Relaxed structures from a DFT study of an O vacancy near the interface of amorphous La2O3 on amorphous SiO2

They can include metastable forms and reference structures, such as a clean host or a free molecule. Learned potentials proposed many of the starting structures, and made any amorphous part.

A periodic cell (La36O123Si35, charge +2), relaxed in HSE06:
194
Lattice="11 0 0 0 11 0 0 0 26.0342" pbc="T T T"
O 4.51 5.819 0.003
La 4.935 10.47 0.002
Si 1.368 3.869 0.063
O 5.68 8.129 0.276
O 0.937 8.187 0.286
La 1.351 0.833 0.429
O 7.426 10.803 0.57
O 9.973 0.439 0.843
La 8.756 2.986 0.807
O 2.745 3.344 0.822
O 0.135 3.245 0.91
La 10.353 6.445 0.883
O 3.049 10.399 1.052
La 2.821 7.163 1.34
O 6.026 3.394 1.548
O 8.845 4.931 2.239
O 5.405 10.692 2.412
La 7.273 9.085 2.494
O 0.982 6.181 2.566
O 9.482 8.236 2.551
La 6.485 5.447 2.713
O 1.287 0.809 2.903
O 8.519 2.021 2.946
O 4.138 5.849 2.925
La 2.7 4.068 3.215
La 10.105 0.05 3.285
La 6.227 1.744 3.31
O 2.753 8.352 3.383
La 3.205 10.583 3.382
O 6.38 7.571 4.023
O 3.759 2.299 4.213
La 0.133 7.538 4.216
La 9.579 3.928 4.262
O 6.821 4.165 4.479
O 7.988 10.163 4.466
O 0.98 3.86 4.775
O 0.23 9.756 4.925
O 10.275 1.671 5.037
La 4.005 7.212 4.952
La 1.53 1.677 5.447
O 6.333 1.561 5.6
O 3.575 5.034 5.62
O 9.859 5.85 5.665
La 7.437 8.416 6.04
O 3.04 10.662 5.968
O 1.746 7.392 6.131
La 8.403 0.973 6.206
La 5.306 3.57 6.157
La 1.477 5.146 6.759
O 5.282 8.145 6.88
La 1.286 9.536 6.987
O 8.758 3.008 7.55
O 7.312 10.333 7.499
O 1.591 2.668 7.581
La 4.832 10.484 7.619
La 8.85 5.579 7.862
O 10.489 0.094 7.952
O 6.276 4.941 8.047
O 8.764 7.903 7.971
O 5.068 1.94 8.237
O 10.978 5.146 8.622
O 2.809 9.835 8.723
La 10.611 2.48 8.92
O 2.979 5.212 8.851
La 4.881 6.725 9.026
La 8.93 9.943 9.083
La 7.038 2.918 9.214
La 3.211 2.765 9.299
O 5.328 9.127 9.841
O 8.784 1.29 10.054
O 8.5 4.543 10.13
La 1.316 5.649 10.454
O 1.164 3.374 10.619
O 2.808 1.103 10.943
La 3.181 9.796 10.895
O 3.176 7.206 11.049
O 6.129 6.556 11.131
O 6.552 2.475 11.547
O 4.126 3.782 11.489
O 8.785 9.624 11.528
La 6.527 8.754 11.714
La 8.009 5.272 12.117
La 8.532 1.183 12.248
Si 5.367 3.19 12.371
O 5.14 10.562 12.401
La 2.048 2.452 12.537
O 10.658 6.372 12.552
La 4.234 6.088 12.754
O 1.453 9.6 12.944
O 10.99 1.445 13.015
O 1.851 5.002 13.048
O 5.948 4.463 13.168
La 10.111 8.762 13.193
O 4.636 2.079 13.35
O 8.8 3.31 13.293
O 8.141 7.504 13.5
Si 4.81 0.482 13.663
Si 0.538 5.66 13.726
O 5.631 7.711 13.863
O 3.298 0.155 14.186
O 9.433 10.796 14.154
Si 2.039 10.136 14.345
Si 10.613 0.849 14.481
O 10.666 4.608 14.601
O 6.037 0.379 14.722
Si 7.02 7.714 14.677
Si 9.444 3.536 14.751
O 0.967 6.867 14.794
O 0.889 0.024 15.116
O 2.575 8.861 15.205
O 10.06 2.138 15.339
O 3.499 6.28 15.365
O 7.301 9.159 15.374
O 8.269 4.149 15.699
Si 2.253 7.351 15.664
O 7.266 6.602 15.818
Si 6.668 10.524 15.955
O 5.611 4.687 16.213
Si 7.19 5.114 16.43
Si 4.198 5.365 16.589
O 7.795 0.386 16.723
O 5.442 10.199 16.945
O 3.067 4.274 16.956
O 2.08 7.378 17.267
O 0.95 2.848 17.75
O 4.434 6.405 17.8
O 7.572 5.133 18.009
Si 8.268 1.135 18.075
O 9.874 1.314 18.139
O 7.553 2.577 18.224
Si 2.367 3.48 18.186
Si 3.294 7.422 18.366
O 3.893 8.885 18.549
Si 5.173 9.847 18.494
O 3.405 2.319 18.595
Si 10.738 2.527 18.783
O 9.751 3.81 18.932
Si 8.133 3.922 18.931
O 6.51 9.126 19.097
O 4.827 0.199 19.306
O 7.838 0.322 19.383
O 1.975 4.46 19.419
Si 3.757 1.293 19.792
O 2.782 6.898 19.773
Si 7.605 9.882 20.031
O 0.348 2.149 20.239
O 9.055 9.185 20.229
O 2.421 0.533 20.285
O 7.627 4.061 20.455
Si 2.503 5.505 20.526
O 4.387 2.193 20.986
Si 1.092 0.989 21.102
O 3.868 4.853 21.087
O 0.355 8.196 21.173
O 0.041 10.782 21.197
Si 10.266 9.379 21.313
O 6.854 10.103 21.433
O 1.497 5.917 21.734
Si 4.391 3.547 21.859
Si 7.444 3.829 22.033
Si 1.36 7.476 22.219
O 2.893 8.072 22.217
O 5.864 3.853 22.411
O 1.633 1.526 22.532
O 8.011 2.389 22.537
O 9.551 9.335 22.75
O 8.119 5.024 22.868
Si 6.331 10.072 22.919
O 4.774 9.686 23.122
O 3.483 3.338 23.188
Si 3.885 8.357 23.439
O 6.412 0.53 23.618
O 0.837 7.775 23.716
Si 2.46 2.179 23.762
O 4.927 7.192 23.821
O 7.188 9.013 23.786
Si 7.569 1.654 23.919
Si 8.771 8.688 23.973
O 8.998 7.114 24.133
Si 8.29 5.666 24.336
O 8.832 0.881 24.594
O 1.362 2.954 24.692
O 0.978 10.342 24.733
O 3.385 1.331 24.784
O 3.04 8.657 24.804
Si 1.34 8.822 24.904
O 6.983 2.675 24.995
O 6.848 5.947 25.069
Si 5.513 6.855 25.319
O 9.182 4.866 25.37
O 9.231 9.335 25.375
La 4.862 3.562 25.648
O 1.361 5.446 25.945
Si 8.862 10.841 25.882

A periodic cell (La36O123Si35, charge +1, net moment 1 μB), relaxed in HSE06:
194
Lattice="11 0 0 0 11 0 0 0 26.0342" pbc="T T T"
La 4.926 10.458 0.024
Si 1.355 3.871 0.079
O 5.673 8.119 0.262
O 0.942 8.185 0.285
La 1.34 0.83 0.445
O 7.415 10.799 0.565
O 9.965 0.43 0.84
La 8.74 2.991 0.811
O 2.732 3.345 0.838
O 0.119 3.232 0.908
La 10.335 6.464 0.91
O 3.039 10.402 1.054
La 2.804 7.119 1.359
O 6.021 3.368 1.576
O 8.832 4.95 2.228
O 5.398 10.667 2.416
La 7.268 9.072 2.501
O 0.943 6.176 2.576
O 9.498 8.269 2.571
La 6.493 5.421 2.763
O 1.276 0.802 2.894
O 8.535 2.033 2.917
O 4.141 5.836 2.917
La 10.083 0.048 3.293
La 2.757 4.003 3.259
La 6.256 1.691 3.372
O 2.717 8.33 3.391
La 3.191 10.585 3.399
O 6.382 7.558 4.022
O 3.81 2.223 4.173
La 9.637 3.933 4.244
La 0.177 7.57 4.241
O 7.952 10.223 4.424
O 6.863 4.141 4.515
O 1.023 3.802 4.779
O 10.254 1.689 5.019
La 4 7.208 4.964
O 0.239 9.795 4.964
La 1.484 1.621 5.502
O 3.601 5.006 5.6
O 6.328 1.537 5.663
O 9.963 5.809 5.666
O 3.046 10.644 5.931
O 1.778 7.391 6.143
La 7.403 8.465 6.061
La 5.344 3.573 6.21
La 8.444 0.989 6.276
La 1.484 5.126 6.76
O 5.258 8.169 6.865
La 1.302 9.527 7.048
O 7.345 10.345 7.541
O 1.605 2.671 7.583
O 8.748 3.023 7.561
La 4.844 10.546 7.602
O 10.479 0.153 7.859
La 8.864 5.58 7.856
O 8.719 7.888 7.895
O 6.3 4.944 8.044
O 5.075 1.984 8.26
O 10.978 5.068 8.601
O 2.834 10.078 8.681
O 2.974 5.227 8.845
La 10.623 2.534 8.954
La 4.883 6.729 9.05
La 9.038 9.902 9.089
La 7.056 2.922 9.25
La 3.197 2.76 9.336
O 5.239 9.096 9.831
O 8.836 1.317 10.052
O 8.505 4.554 10.14
La 1.303 5.726 10.443
O 1.166 3.417 10.648
La 3.065 9.797 10.865
O 2.776 1.122 10.987
O 6.144 6.555 11.132
O 3.214 7.171 11.054
O 4.162 3.764 11.49
O 8.636 9.736 11.479
O 6.55 2.395 11.564
La 6.456 8.79 11.706
La 8.041 5.307 12.129
La 8.561 1.161 12.239
Si 5.387 3.153 12.381
O 4.996 10.515 12.427
La 2.031 2.484 12.564
O 10.64 6.285 12.616
La 4.269 6.066 12.754
La 10.195 8.744 12.905
O 0.013 1.416 13.03
O 1.508 9.627 13.015
O 1.896 5.011 13.07
O 5.989 4.428 13.162
O 8.841 3.33 13.274
O 4.63 2.063 13.369
O 8.188 7.581 13.447
Si 4.783 0.463 13.69
Si 0.566 5.612 13.77
O 5.678 7.681 13.873
O 9.502 10.685 14.093
O 3.324 0.166 14.346
Si 2.06 10.143 14.433
Si 10.623 0.778 14.477
O 10.758 4.501 14.644
Si 7.089 7.725 14.649
O 6.083 0.346 14.671
Si 9.476 3.488 14.74
O 0.987 6.818 14.836
O 0.904 0.035 15.185
O 10.004 2.052 15.319
O 2.571 8.847 15.279
O 3.533 6.281 15.382
O 7.309 9.137 15.425
O 8.315 4.113 15.704
Si 2.263 7.325 15.693
O 7.372 6.576 15.754
Si 6.694 10.528 15.938
O 5.661 4.705 16.201
Si 7.248 5.112 16.402
Si 4.245 5.365 16.589
O 7.823 0.404 16.696
O 5.463 10.263 16.946
O 3.125 4.258 16.958
O 2.1 7.32 17.3
O 0.975 2.86 17.747
O 4.478 6.391 17.816
O 7.612 5.145 17.99
Si 8.291 1.145 18.051
O 9.897 1.322 18.143
O 7.58 2.588 18.212
Si 2.394 3.491 18.183
Si 3.333 7.408 18.37
O 3.915 8.885 18.505
Si 5.185 9.861 18.477
O 3.412 2.324 18.622
Si 10.763 2.536 18.779
O 9.777 3.819 18.931
Si 8.158 3.933 18.917
O 6.516 9.133 19.089
O 4.825 0.19 19.322
O 7.844 0.328 19.354
O 1.994 4.494 19.396
Si 3.76 1.287 19.809
O 2.85 6.913 19.799
Si 7.61 9.898 20.018
O 0.373 2.163 20.238
O 9.06 9.201 20.226
O 2.424 0.525 20.298
O 7.648 4.065 20.443
Si 2.522 5.517 20.526
O 4.392 2.177 21.008
Si 1.099 1 21.11
O 3.865 4.835 21.098
O 0.356 8.212 21.171
O 0.037 10.8 21.201
Si 10.266 9.395 21.314
O 6.863 10.13 21.421
O 1.5 5.932 21.719
Si 4.399 3.537 21.873
Si 7.458 3.83 22.022
Si 1.36 7.487 22.216
O 2.888 8.089 22.211
O 5.879 3.855 22.392
O 1.638 1.54 22.539
O 8.02 2.388 22.53
O 9.55 9.348 22.748
O 8.133 5.021 22.859
Si 6.327 10.089 22.905
O 4.771 9.696 23.092
O 3.5 3.335 23.206
Si 3.884 8.372 23.43
O 6.403 0.545 23.604
O 0.84 7.777 23.714
Si 2.463 2.185 23.778
O 4.923 7.202 23.805
O 7.182 9.028 23.769
Si 7.565 1.66 23.915
Si 8.762 8.695 23.964
O 8.985 7.121 24.104
Si 8.288 5.67 24.329
O 8.821 0.876 24.59
O 1.364 2.966 24.697
O 0.971 10.342 24.731
O 3.381 1.33 24.797
O 3.043 8.672 24.794
Si 1.343 8.825 24.907
O 6.981 2.686 24.985
O 6.839 5.946 25.045
Si 5.501 6.848 25.304
O 9.181 4.884 25.369
O 9.219 9.33 25.372
La 4.858 3.545 25.694
Si 8.852 10.839 25.882
O 1.343 5.446 25.961
O 4.492 5.808 26.006

A periodic cell (La36O123Si35), relaxed in HSE06:
194
Lattice="11 0 0 0 11 0 0 0 26.0342" pbc="T T T"
La 4.899 10.447 0.039
Si 1.336 3.877 0.086
O 5.664 8.107 0.25
O 0.945 8.187 0.295
La 1.311 0.84 0.459
O 7.391 10.796 0.553
O 9.945 0.42 0.831
La 8.71 3 0.813
O 2.71 3.352 0.846
O 0.099 3.222 0.896
La 10.309 6.487 0.943
O 3.014 10.431 1.051
La 2.781 7.059 1.384
O 6.046 3.335 1.575
O 8.804 4.972 2.223
O 5.381 10.623 2.404
La 7.239 9.043 2.485
O 0.889 6.169 2.597
O 9.497 8.312 2.591
La 6.483 5.374 2.808
O 1.241 0.806 2.894
O 8.548 2.04 2.88
O 4.124 5.789 2.906
La 10.039 0.033 3.293
La 2.779 3.909 3.301
La 6.28 1.613 3.417
O 2.698 8.309 3.386
La 3.165 10.603 3.409
O 6.373 7.526 4.007
O 3.899 2.134 4.05
La 9.656 3.936 4.237
La 0.196 7.593 4.28
O 7.881 10.289 4.358
O 6.923 4.091 4.546
O 1.036 3.717 4.803
O 10.18 1.69 5.012
La 3.985 7.194 4.963
O 0.23 9.827 5.01
La 1.359 1.538 5.588
O 3.625 4.954 5.58
O 6.263 1.481 5.728
O 10.028 5.786 5.662
O 3.042 10.637 5.892
O 1.803 7.384 6.138
La 7.357 8.506 6.058
La 8.432 1.011 6.34
La 5.391 3.587 6.257
La 1.496 5.094 6.765
O 5.218 8.194 6.828
La 1.326 9.512 7.117
La 4.853 10.636 7.532
O 1.588 2.663 7.598
O 8.718 3.042 7.565
O 7.339 10.349 7.551
O 10.481 0.192 7.793
O 8.69 7.899 7.806
La 8.893 5.613 7.874
O 6.33 4.972 8.039
O 5.08 2.044 8.272
O 10.988 5.011 8.581
O 2.853 10.338 8.649
O 2.977 5.219 8.825
La 10.612 2.577 8.995
La 4.871 6.73 9.061
La 9.104 9.87 9.09
La 7.06 2.949 9.282
La 3.169 2.719 9.363
O 5.168 9.066 9.82
O 8.841 1.331 10.033
O 8.537 4.543 10.15
La 1.309 5.779 10.429
O 1.162 3.43 10.675
La 3.005 9.82 10.817
O 2.775 1.134 11.05
O 3.241 7.125 11.048
O 6.157 6.549 11.125
O 8.569 9.791 11.442
O 4.182 3.755 11.493
O 6.546 2.356 11.576
La 6.426 8.807 11.677
La 8.076 5.339 12.126
La 8.57 1.148 12.221
Si 5.398 3.139 12.391
O 4.955 10.502 12.434
La 2.02 2.515 12.594
La 4.292 6.055 12.749
O 10.644 6.263 12.667
La 10.234 8.733 12.78
O 0.02 1.414 13.032
O 1.526 9.615 13.034
O 1.926 5.024 13.106
O 6.016 4.415 13.159
O 8.861 3.346 13.263
O 4.632 2.063 13.39
O 8.201 7.615 13.411
Si 4.768 0.457 13.693
Si 0.585 5.598 13.805
O 5.696 7.68 13.873
O 9.512 10.659 14.054
O 3.326 0.165 14.388
Si 2.061 10.139 14.45
Si 10.618 0.752 14.462
Si 7.119 7.734 14.623
O 6.084 0.331 14.661
Si 9.492 3.47 14.73
O 10.798 4.456 14.666
O 0.998 6.789 14.888
O 0.898 0.032 15.195
O 9.982 2.02 15.31
O 2.568 8.849 15.312
O 3.559 6.297 15.404
O 7.319 9.128 15.44
O 8.337 4.097 15.706
O 7.419 6.568 15.713
Si 2.275 7.324 15.715
Si 6.697 10.522 15.928
O 5.686 4.721 16.206
Si 7.28 5.117 16.383
Si 4.271 5.378 16.598
O 7.819 0.403 16.696
O 5.465 10.263 16.941
O 3.152 4.267 16.97
O 2.12 7.313 17.327
O 0.993 2.862 17.743
O 4.503 6.392 17.838
Si 8.299 1.151 18.038
O 7.641 5.158 17.977
O 9.907 1.326 18.133
O 7.593 2.597 18.201
Si 2.406 3.502 18.185
Si 3.354 7.407 18.387
O 3.931 8.886 18.526
Si 5.196 9.867 18.472
O 3.421 2.336 18.636
Si 10.776 2.536 18.768
O 9.795 3.822 18.923
Si 8.176 3.942 18.904
O 6.532 9.146 19.081
O 4.836 0.199 19.316
O 7.858 0.345 19.352
O 1.991 4.505 19.394
Si 3.771 1.29 19.813
O 2.869 6.915 19.817
Si 7.618 9.915 20.014
O 0.383 2.161 20.229
O 9.066 9.215 20.226
O 2.436 0.527 20.302
O 7.666 4.07 20.431
Si 2.521 5.519 20.531
O 4.404 2.171 21.017
Si 1.109 1.004 21.11
O 3.859 4.825 21.099
O 0.343 8.209 21.182
O 0.051 10.802 21.202
Si 10.267 9.404 21.32
O 6.863 10.144 21.413
O 1.495 5.933 21.722
Si 4.407 3.535 21.877
Si 7.469 3.828 22.009
Si 1.351 7.487 22.227
O 2.873 8.097 22.21
O 5.89 3.867 22.37
O 1.642 1.554 22.537
O 8.018 2.38 22.513
O 9.544 9.374 22.75
O 8.152 5.009 22.851
Si 6.315 10.1 22.893
O 4.76 9.7 23.064
O 3.512 3.335 23.211
Si 3.875 8.382 23.425
O 6.383 0.557 23.587
O 0.837 7.775 23.725
Si 2.462 2.196 23.786
O 4.909 7.208 23.793
O 7.17 9.04 23.755
Si 7.554 1.661 23.903
Si 8.748 8.702 23.954
O 8.973 7.129 24.057
Si 8.289 5.677 24.317
O 8.801 0.862 24.576
O 1.362 2.988 24.69
O 0.955 10.341 24.732
O 3.371 1.337 24.803
O 3.041 8.69 24.789
Si 1.339 8.829 24.919
O 6.974 2.697 24.962
O 6.833 5.954 25.014
Si 5.489 6.84 25.291
O 9.179 4.911 25.37
O 9.195 9.32 25.372
La 4.85 3.522 25.733
Si 8.83 10.834 25.878
O 1.317 5.453 25.975
O 4.483 5.792 25.982

A periodic cell (La36O123Si35, net moment 2 μB), relaxed in HSE06:
194
Lattice="11 0 0 0 11 0 0 0 26.0342" pbc="T T T"
La 4.893 10.46 0.047
Si 1.354 3.877 0.086
O 5.683 8.12 0.259
O 0.951 8.187 0.308
La 1.321 0.849 0.467
O 7.396 10.816 0.555
O 9.953 0.427 0.834
La 8.725 3.004 0.818
O 2.725 3.341 0.847
O 0.114 3.23 0.896
La 10.323 6.473 0.947
O 3.014 10.437 1.071
La 2.795 7.069 1.397
O 6.061 3.332 1.562
O 8.819 4.958 2.236
O 5.38 10.629 2.408
La 7.241 9.043 2.458
O 0.913 6.18 2.605
O 9.482 8.267 2.579
La 6.481 5.387 2.778
O 1.262 0.831 2.905
O 8.556 2.038 2.885
O 4.118 5.771 2.921
La 10.054 0.034 3.293
La 2.757 3.903 3.309
La 6.292 1.62 3.398
O 2.75 8.319 3.391
La 3.163 10.602 3.433
O 6.37 7.536 3.982
O 3.921 2.166 4.104
La 9.606 3.912 4.282
La 0.153 7.559 4.283
O 7.9 10.267 4.357
O 6.902 4.13 4.527
O 1.013 3.711 4.81
O 0.255 9.805 4.948
O 10.183 1.655 5.023
La 3.985 7.17 4.968
La 1.363 1.546 5.614
O 3.591 4.942 5.596
O 6.351 1.528 5.688
O 10.028 5.76 5.676
La 7.375 8.517 6.009
O 2.998 10.661 5.955
O 1.781 7.363 6.129
La 5.368 3.558 6.217
La 8.454 0.989 6.367
La 1.458 5.095 6.762
O 5.231 8.177 6.825
La 1.262 9.479 7.09
O 8.741 3.072 7.512
O 1.535 2.679 7.631
O 8.901 7.971 7.616
O 7.312 10.319 7.576
La 4.815 10.523 7.625
O 10.476 0.119 7.798
La 8.869 5.655 7.898
O 6.309 4.968 8.049
O 5.032 1.997 8.24
O 10.97 5.106 8.61
O 2.811 10.037 8.684
O 2.947 5.228 8.848
La 10.562 2.638 9.032
La 4.839 6.717 9.063
La 9.048 9.837 9.081
La 7.038 2.921 9.228
La 3.168 2.778 9.348
O 5.215 9.063 9.804
O 8.801 1.327 9.974
O 8.585 4.429 10.114
La 1.268 5.772 10.473
O 1.155 3.457 10.679
La 3.044 9.786 10.879
O 2.767 1.126 10.984
O 6.062 6.495 11.125
O 3.179 7.168 11.062
O 6.534 2.395 11.531
O 4.153 3.76 11.497
O 8.562 9.9 11.476
La 6.493 8.754 11.652
La 8.082 5.365 12.041
La 8.555 1.182 12.193
Si 5.393 3.157 12.374
O 5.024 10.502 12.404
La 2.042 2.486 12.578
O 10.686 6.264 12.654
La 10.164 8.728 12.742
La 4.283 6.058 12.756
O 0.015 1.421 12.995
O 1.507 9.6 13.004
O 1.931 4.992 13.129
O 8.862 3.388 13.242
O 6.002 4.424 13.156
O 4.646 2.053 13.36
O 8.199 7.607 13.451
Si 4.793 0.447 13.662
Si 0.595 5.595 13.816
O 5.691 7.69 13.863
O 9.509 10.661 14.043
O 3.326 0.147 14.306
Si 10.613 0.762 14.428
Si 2.05 10.136 14.412
Si 7.098 7.734 14.641
O 6.074 0.336 14.672
Si 9.478 3.49 14.715
O 10.78 4.48 14.683
O 1.008 6.787 14.895
O 0.908 0.055 15.154
O 9.973 2.031 15.273
O 2.56 8.86 15.293
O 3.566 6.311 15.414
O 7.299 9.128 15.457
O 8.319 4.094 15.703
O 7.381 6.57 15.737
Si 2.279 7.336 15.715
Si 6.686 10.527 15.937
O 5.672 4.707 16.22
Si 7.265 5.11 16.388
Si 4.265 5.382 16.608
O 7.813 0.404 16.703
O 3.136 4.28 16.975
O 5.453 10.274 16.952
O 2.125 7.338 17.327
O 0.992 2.865 17.749
O 4.498 6.393 17.851
Si 8.298 1.152 18.043
O 7.635 5.154 17.98
O 9.906 1.331 18.126
O 7.589 2.595 18.213
Si 2.404 3.506 18.191
Si 3.353 7.414 18.395
O 3.936 8.89 18.545
Si 5.198 9.873 18.483
O 3.425 2.341 18.634
Si 10.773 2.538 18.77
O 9.792 3.823 18.927
Si 8.173 3.942 18.908
O 6.538 9.152 19.084
O 4.842 0.205 19.328
O 7.871 0.345 19.361
O 1.992 4.501 19.409
Si 3.775 1.298 19.815
O 2.856 6.919 19.82
Si 7.625 9.915 20.021
O 0.378 2.161 20.232
O 9.07 9.211 20.237
O 2.438 0.535 20.301
O 7.667 4.078 20.436
Si 2.521 5.522 20.539
O 4.405 2.183 21.017
Si 1.111 1.008 21.111
O 3.864 4.837 21.108
O 0.35 8.21 21.194
O 0.057 10.802 21.204
Si 10.273 9.405 21.328
O 6.867 10.143 21.418
O 1.499 5.934 21.735
Si 4.411 3.544 21.881
Si 7.473 3.835 22.014
Si 1.358 7.488 22.239
O 2.882 8.095 22.223
O 5.894 3.873 22.378
O 1.646 1.555 22.538
O 8.024 2.385 22.513
O 9.555 9.381 22.761
O 8.156 5.016 22.855
Si 6.323 10.1 22.901
O 4.769 9.699 23.077
O 3.518 3.336 23.215
Si 3.882 8.383 23.439
O 6.394 0.558 23.591
O 0.846 7.777 23.737
Si 2.469 2.195 23.786
O 4.913 7.207 23.812
O 7.179 9.036 23.758
Si 7.563 1.666 23.903
Si 8.758 8.706 23.962
O 8.99 7.133 24.066
Si 8.302 5.683 24.32
O 8.812 0.87 24.577
O 1.373 2.989 24.692
O 0.961 10.344 24.745
O 3.378 1.332 24.802
O 3.048 8.695 24.804
Si 1.345 8.831 24.933
O 6.984 2.705 24.96
O 6.851 5.966 25.025
Si 5.507 6.849 25.306
O 9.191 4.91 25.37
O 9.196 9.328 25.381
La 4.862 3.528 25.726
Si 8.836 10.845 25.88
O 1.345 5.453 25.98
O 4.514 5.8 26.014

A periodic cell (La36O123Si35, charge -1, net moment 1 μB), relaxed in HSE06:
194
Lattice="11 0 0 0 11 0 0 0 26.0342" pbc="T T T"
Si 1.34 3.876 0.089
La 4.866 10.444 0.066
O 5.669 8.104 0.242
O 0.954 8.18 0.319
La 1.294 0.848 0.48
O 7.374 10.805 0.545
O 9.935 0.404 0.826
La 8.697 3.01 0.816
O 0.095 3.218 0.879
O 2.705 3.335 0.853
La 10.306 6.483 0.985
O 2.988 10.449 1.07
La 2.782 7.016 1.423
O 6.102 3.307 1.545
O 8.797 4.967 2.236
La 7.217 9.005 2.44
O 5.364 10.579 2.396
O 0.877 6.163 2.632
O 9.476 8.28 2.588
O 8.57 2.035 2.848
La 6.472 5.337 2.817
O 1.23 0.832 2.898
O 4.101 5.711 2.909
La 10.022 0.019 3.3
La 2.75 3.812 3.349
La 6.319 1.542 3.425
O 2.753 8.295 3.387
La 3.133 10.618 3.451
O 3.998 2.093 3.965
O 6.364 7.499 3.969
La 9.619 3.903 4.285
La 0.158 7.568 4.326
O 7.839 10.299 4.296
O 6.956 4.076 4.553
O 1.015 3.61 4.859
O 10.09 1.643 5.023
La 3.979 7.149 4.966
O 0.252 9.816 4.975
O 3.614 4.885 5.579
La 1.22 1.448 5.749
O 6.28 1.469 5.733
O 10.083 5.737 5.673
O 2.995 10.663 5.921
La 7.347 8.554 6
O 1.808 7.345 6.122
La 5.412 3.569 6.255
La 8.423 1.025 6.44
La 1.474 5.058 6.768
O 5.202 8.193 6.794
La 1.29 9.44 7.157
O 8.71 3.102 7.522
O 8.923 7.998 7.514
O 7.31 10.312 7.583
La 4.824 10.594 7.568
O 10.517 0.174 7.708
O 1.523 2.68 7.675
La 8.907 5.708 7.92
O 6.334 5.001 8.047
O 5.048 2.051 8.255
O 10.981 5.071 8.594
O 2.83 10.249 8.652
O 2.96 5.228 8.833
La 10.558 2.693 9.084
La 4.839 6.726 9.07
La 9.123 9.819 9.072
La 7.041 2.969 9.264
La 3.157 2.76 9.379
O 5.163 9.05 9.79
O 8.797 1.335 9.944
O 8.625 4.425 10.137
La 1.283 5.842 10.454
O 1.159 3.481 10.708
La 2.988 9.811 10.837
O 2.774 1.147 11.042
O 6.074 6.489 11.13
O 3.21 7.144 11.061
O 8.527 9.918 11.436
O 4.175 3.763 11.509
O 6.539 2.377 11.553
La 6.474 8.774 11.62
La 8.109 5.395 12.046
La 8.57 1.174 12.168
Si 5.407 3.154 12.394
O 4.999 10.497 12.413
La 2.038 2.525 12.604
O 10.693 6.266 12.684
La 10.204 8.732 12.662
La 4.303 6.059 12.755
O 0.024 1.44 13.004
O 1.524 9.596 13.025
O 8.873 3.396 13.238
O 6.022 4.421 13.172
O 1.956 5.016 13.166
O 4.65 2.057 13.383
O 8.208 7.628 13.418
Si 4.784 0.447 13.667
Si 0.607 5.6 13.838
O 5.702 7.7 13.867
O 9.512 10.665 14.012
O 3.331 0.153 14.347
Si 10.61 0.76 14.42
Si 2.052 10.142 14.43
Si 7.122 7.745 14.617
O 6.077 0.329 14.668
Si 9.489 3.484 14.708
O 10.802 4.463 14.691
O 1.009 6.779 14.938
O 0.901 0.059 15.163
O 9.965 2.023 15.278
O 2.554 8.871 15.329
O 3.581 6.334 15.435
O 7.324 9.128 15.458
O 8.336 4.095 15.706
O 7.414 6.573 15.711
Si 2.281 7.344 15.735
Si 6.694 10.521 15.925
O 5.689 4.726 16.226
Si 7.286 5.122 16.374
Si 4.281 5.398 16.614
O 7.811 0.404 16.703
O 5.46 10.26 16.943
O 3.153 4.29 16.979
O 2.133 7.338 17.351
O 1.008 2.862 17.746
O 4.512 6.395 17.871
Si 8.305 1.158 18.033
O 7.654 5.167 17.971
O 9.914 1.331 18.123
O 7.602 2.604 18.2
Si 2.413 3.517 18.189
Si 3.364 7.415 18.41
Si 5.206 9.876 18.476
O 3.437 2.357 18.642
O 3.946 8.892 18.562
Si 10.784 2.539 18.761
O 9.808 3.827 18.915
Si 8.188 3.951 18.894
O 6.548 9.161 19.081
O 4.849 0.213 19.313
O 7.877 0.36 19.359
O 1.987 4.513 19.402
Si 3.785 1.304 19.812
O 2.866 6.921 19.836
Si 7.627 9.931 20.019
O 0.383 2.161 20.226
O 9.07 9.225 20.238
O 2.447 0.541 20.295
O 7.685 4.076 20.424
Si 2.515 5.523 20.544
O 4.419 2.178 21.019
Si 1.121 1.011 21.108
O 3.851 4.825 21.11
O 0.329 8.204 21.206
O 0.074 10.799 21.197
Si 10.27 9.415 21.334
O 6.859 10.161 21.409
O 1.487 5.931 21.735
Si 4.418 3.54 21.883
Si 7.482 3.824 22.002
Si 1.342 7.484 22.249
O 2.86 8.098 22.22
O 5.903 3.888 22.352
O 1.652 1.563 22.533
O 8.013 2.364 22.492
O 8.181 4.988 22.85
O 9.546 9.415 22.762
Si 6.305 10.106 22.889
O 4.752 9.697 23.046
O 3.533 3.327 23.218
Si 3.868 8.387 23.431
O 6.37 0.561 23.582
O 0.837 7.768 23.749
O 7.163 9.039 23.737
Si 2.47 2.197 23.791
O 4.894 7.206 23.795
Si 7.549 1.659 23.893
Si 8.742 8.71 23.945
O 8.977 7.137 23.994
Si 8.305 5.689 24.304
O 8.79 0.853 24.567
O 1.373 3.004 24.681
O 0.942 10.334 24.745
O 3.367 1.328 24.805
O 3.042 8.705 24.796
O 6.976 2.713 24.933
Si 1.339 8.828 24.945
O 6.846 5.975 24.984
Si 5.494 6.836 25.285
O 9.19 4.944 25.373
O 9.168 9.309 25.376
La 4.853 3.503 25.762
Si 8.814 10.832 25.876
O 1.328 5.452 25.994
O 4.507 5.778 25.986
